Simulation summary

Calculations on BaZnSbF7 in P21/c, #14 with HSE06 yield a calculated bandgap of 5.90 eV.

With HSE06, we obtain for LaAgW2O8 in P-1, #2 a calculated bandgap of 3.13 eV.

Calculations on LuCu6O8I in Fm-3m, #225 with HSE06 yield a calculated bandgap of 0.00 eV.

Calculations on MoMnAs in F-43m, #216 with HSE06 yield a calculated bandgap of 0.00 eV.

With r2SCAN, we obtain for FePt5Bi in P4/mmm a calculated bandgap of 0.00 eV.

Calculations on Rb2Pb3Cl8 in C2/m, #12 with HSE06 yield a calculated bandgap of 4.36 eV.

With r2SCAN, we obtain for Tb2FeC4 in Ibam, #72 (remark: 4f levels left out) a calculated bandgap of 0.00 eV.

Calculations on Pd5Pt3 in I-4m2 with r2SCAN yield a calculated bandgap of 0.00 eV.